DFT results

Calculations on Rb3ThSbO6 (R-3c) with HSE yield a calculated least direct gap of 3.66 eV.
Calculations on RbCuTiO3 (Cmcm) with HSE yield a calculated least direct gap of 3.05 eV and a calculated band gap with spin-orbit coupling of 2.79 eV.
Calculations on Mg2Pt3O6(OH)4 (R-3) with HSE yield a calculated least direct gap of 3.63 eV.
With HSE, we obtain for In2TeSe (R3m) a calculated least direct gap of 0.94 eV and a calculated band gap with spin-orbit coupling of 0.85 eV.
With HSE, we obtain for Al4CO4 (I-4) a calculated least direct gap of 4.95 eV.
With HSE, we obtain for Rb3Cr7O12 (C2/m) a calculated least direct gap of 4.14 eV.
With HSE, we obtain for Cs2HfSBr4 (P4/mmm) a calculated least direct gap of 3.41 eV and a calculated band gap with spin-orbit coupling of 3.35 eV.
Calculations on BaSrYTaO6 (Pc) with HSE yield a calculated least direct gap of 5.32 eV.
Calculations on Ca3Cd2As2Se2 (R-3m) with HSE yield a calculated least direct gap of 1.53 eV.
Calculations on CaBiO2Cl (Cmcm) with HSE yield a calculated least direct gap of 4.88 eV.
Calculations on LuPaZrO6 (C2/c) with HSE yield a calculated least direct gap of 4.97 eV, a density of 9.03 g/cm³ and an energy above competing phases of 24 meV/atom.
With HSE, we obtain for Sr2NF (R-3m) a calculated least direct gap of 2.74 eV, a calculated band gap with spin-orbit coupling of 2.61 eV, a density of 4.56 g/cm³ and an energy above competing phases of -39 meV/atom.